We ran PBEsol on zinc-substituted zincblende Al0.67Sc0.33N with a cation-site dopant fraction of 18.8% balanced by vacancies at 6.25% of the nitrogen positions (unstressed, disorder represented by a single Al23Sc16Zn9N45 quasirandom cell) (remark: not checked against measurements) and found that its energy relative to the wurtzite phase is 114.7 meV per formula unit. When zb-GaN:La with La on 8.33% of cation sites (unstressed, disorder represented by a single Ga44La4N48 quasirandom cell) is calculated with r²SCAN (remark: not checked against measurements; sensitive to the k-mesh or electronic state), the energy relative to the wurtzite phase is 18.0 meV per formula unit. When zinc blende AlN with Hf on 8.33% of the cation sites and C on 8.33% of the anion sites (stress-free, one quasi-random Al44Hf4C4N44 cell) is calculated with r²SCAN+rVV10 (remark: not checked against measurements), the energy relative to the wurtzite phase is 75.7 meV per formula unit. We ran HSE06 on r²SCAN+rVV10 geometries on rock salt Al0.67Sc0.33N with Mg on 4.17% of the cation sites and O on 4.17% of the anion sites (stress-free, one quasi-random Al30Sc16Mg2N46O2 cell) (remark: the same calculation in r2SCAN+rVV10 missed its lab check) and found that its energy relative to the wurtzite phase is 103.5 meV per formula unit. When zinc blende Al0.75Sc0.25N with Lu on 8.33% of the cation sites (stress-free, one quasi-random Al32Sc12Lu4N48 cell) is calculated with r²SCAN (remark: not checked against measurements), the energy relative to the wurtzite phase is 117.2 meV per formula unit. We ran HSE06 on r²SCAN+rVV10 geometries on zinc blende Zn0.67Mg0.33O with uncompensated vacancies on 2.08% of the O sites (unstressed, disorder represented by a single Zn32Mg16O47 quasirandom cell) (remark: not checked against measurements) and found that its energy relative to the wurtzite phase is 32.8 meV per formula unit. We ran r²SCAN on zb-GaN:Sc with Sc on 25% of cation sites (unstressed, disorder represented by a single Ga36Sc12N48 quasirandom cell) (remark: not checked against measurements) and found that its energy relative to the wurtzite phase is 51.6 meV per formula unit. When AlN in the flat-layer P6_3/mmc-type hexagonal structure (planarity imposed), with Be on 4.17% and Hf on 4.17% of cation sites (unstressed, disorder represented by a single Al44Be2Hf2N48 quasirandom cell) is calculated with r²SCAN (remark: not checked against measurements), the energy relative to the wurtzite phase is 209.5 meV per formula unit. When Mg-doped rocksalt ZnO with 50% of the cation sites substituted (unstressed, disorder represented by a single Zn24Mg24O48 quasirandom cell) is calculated with PBEsol (remark: the same calculation in r2SCAN+rVV10 missed its lab check), the energy relative to the wurtzite phase is -3.1 meV per formula unit. We ran PBEsol on cation-deficient rocksalt AlN with 6.25% Zr and 2.08% compensating vacancies on the cation sublattice (unstressed, disorder represented by a single Al44Zr3N48 quasirandom cell) (remark: the same calculation in r2SCAN+rVV10 missed its lab check) and found that its energy relative to the wurtzite phase is 157.3 meV per formula unit. We ran LDA on rock salt Ga0.75Sc0.25N with In on 8.33% of the cation sites (stress-free, one quasi-random Ga32Sc12In4N48 cell) (remark: the same calculation in r2SCAN+rVV10 missed its lab check) and found that its energy relative to the wurtzite phase is 429.7 meV per formula unit. We ran LDA on Cr-doped rocksalt AlN with 50% of the cation sites substituted (unstressed, disorder represented by a single Al24Cr24N48 quasirandom cell) (remark: the same calculation in r2SCAN+rVV10 missed its lab check; a structure wasn't relaxed in its final electronic state; an electronic state is unsure; a structure has almost no gap, so the k-mesh may be too coarse; sensitive to the k-mesh or electronic state) and found that its energy relative to the wurtzite phase is -232.2 meV per formula unit. We ran r²SCAN on zinc blende AlN with B on 2.08% of the cation sites (stress-free, one quasi-random Al47BN48 cell) (remark: not checked against measurements) and found that its energy relative to the wurtzite phase is 47.4 meV per formula unit. We ran LDA on AlN held in the flat h-BN-type structure with 25% cation substitution by indium arranged as complete [0001] columns (fully relaxed Al36In12N48 supercell) (remark: not checked against measurements) and found that its energy relative to the wurtzite phase is 332.9 meV per formula unit. When layered hexagonal (held flat) Al0.83Sc0.17N with compensating vacancies on 4.17% of the cation sites and compensating vacancies on 4.17% of the N sites (stress-free, one quasi-random Al38Sc8N46 cell) is calculated with LDA (remark: not checked against measurements), the energy relative to the wurtzite phase is 41.8 meV per formula unit. We ran r²SCAN+rVV10 on rock salt AlN with Sc on 41.7% of the cation sites (stress-free, one quasi-random Al28Sc20N48 cell) (remark: this method missed its lab check) and found that its energy relative to the wurtzite phase is -23.7 meV per formula unit. When zb-Ga0.75Sc0.25N:In with In on 2.08% of cation sites (unstressed, disorder represented by a single Ga35Sc12InN48 quasirandom cell) is calculated with r²SCAN (remark: not checked against measurements), the energy relative to the wurtzite phase is 52.9 meV per formula unit. When Zn-Ti codoped zincblende AlN with 25% and 25% of the cations replaced, respectively (unstressed, disorder represented by a single Al24Zn12Ti12N48 quasirandom cell) is calculated with HSE06 on r²SCAN+rVV10 geometries (remark: not checked against measurements), the energy relative to the wurtzite phase is 47.0 meV per formula unit. When rock salt Ga0.75Sc0.25N with Al on 25% of the cation sites (stress-free, one quasi-random Ga24Sc12Al12N48 cell) is calculated with HSE06 on r²SCAN+rVV10 geometries (remark: the same calculation in r2SCAN+rVV10 missed its lab check), the energy relative to the wurtzite phase is 424.1 meV per formula unit. We ran PBEsol on zinc blende AlN with Zn on 25% of the cation sites and Zr on 25% of the cation sites (stress-free, one quasi-random Al24Zn12Zr12N48 cell) (remark: not checked against measurements) and found that its energy relative to the wurtzite phase is 56.7 meV per formula unit. When Sc-doped AlN in the planar-constrained layered hexagonal phase (16.7% overall cation substitution, dopants only in every other (0001) plane) (fully relaxed Al40Sc8N48 supercell) is calculated with r²SCAN+rVV10 (remark: not checked against measurements), the energy relative to the wurtzite phase is 151.9 meV per formula unit. We ran HSE06 on r²SCAN+rVV10 geometries on planar-constrained hexagonal h-Al0.67Sc0.33N with 2.08% of the cations replaced by Lu (unstressed, disorder represented by a single Al31Sc16LuN48 quasirandom cell) (remark: not checked against measurements) and found that its energy relative to the wurtzite phase is 72.3 meV per formula unit. When zinc blende AlN with Ca on 8.33% of the cation sites and Hf on 8.33% of the cation sites (stress-free, one quasi-random Al40Ca4Hf4N48 cell) is calculated with r²SCAN (remark: not checked against measurements), the energy relative to the wurtzite phase is 61.6 meV per formula unit. We ran r²SCAN on planar-constrained hexagonal h-GaN with 4.17% of the cations replaced by Sc (unstressed, disorder represented by a single Ga46Sc2N48 quasirandom cell) (remark: not checked against measurements) and found that its energy relative to the wurtzite phase is 457.2 meV per formula unit. When rock salt ZnO with Cd on 25% of the cation sites (stress-free, one quasi-random Zn36Cd12O48 cell) is calculated with r²SCAN+rVV10 (remark: this method missed its lab check), the energy relative to the wurtzite phase is 111.3 meV per formula unit. We ran HSE06 on r²SCAN+rVV10 geometries on B-doped rocksalt AlN with 20.8% of the cation sites substituted (unstressed, disorder represented by a single Al38B10N48 quasirandom cell) (remark: the same calculation in r2SCAN+rVV10 missed its lab check) and found that its energy relative to the wurtzite phase is 455.5 meV per formula unit. When zb-GaN:Sb with Sb on 8.33% of cation sites (unstressed, disorder represented by a single Ga44Sb4N48 quasirandom cell) is calculated with HSE06 on r²SCAN+rVV10 geometries (remark: not checked against measurements), the energy relative to the wurtzite phase is 26.3 meV per formula unit. When Ca-Hf codoped zincblende Al0.75Sc0.25N with 2.08% and 2.08% of the cations replaced, respectively (unstressed, disorder represented by a single Al34Sc12HfCaN48 quasirandom cell) is calculated with LDA (remark: not checked against measurements), the energy relative to the wurtzite phase is 111.6 meV per formula unit. When cation-deficient rocksalt Al0.67Sc0.33N with 6.25% Ge and 2.08% compensating vacancies on the cation sublattice (unstressed, disorder represented by a single Al28Sc16Ge3N48 quasirandom cell) is calculated with r²SCAN+rVV10 (remark: this method missed its lab check), the energy relative to the wurtzite phase is 119.0 meV per formula unit. When zinc blende Ga0.75Sc0.25N with B on 2.08% of the cation sites (stress-free, one quasi-random Ga35Sc12BN48 cell) is calculated with LDA (remark: not checked against measurements), the energy relative to the wurtzite phase is 43.8 meV per formula unit. When zinc blende ZnO with Mg on 33.3% of the cation sites (stress-free, one quasi-random Zn32Mg16O48 cell) is calculated with PBEsol (remark: not checked against measurements), the energy relative to the wurtzite phase is 24.6 meV per formula unit. We ran LDA on GaN in the flat-layer P6_3/mmc-type hexagonal structure (planarity imposed), with Zn on 25% and Si on 25% of cation sites (unstressed, disorder represented by a single Ga24Zn12Si12N48 quasirandom cell) (remark: not checked against measurements) and found that its energy relative to the wurtzite phase is 473.0 meV per formula unit.